Computed values

[HSE] orthorhombic La2BaO4 (Cmcm): computed band gap = 4.0 eV
[HSE] sulvanite-type Cu3NbTe4 (P-43m): computed band gap = 1.6 eV
[HSE] orthorhombic Be4ZnO5 (Pna2_1): computed band gap = 6.8 eV
[r²SCAN] monoclinic Pb2Na2O5 (C2/m): computed band gap = 0.9 eV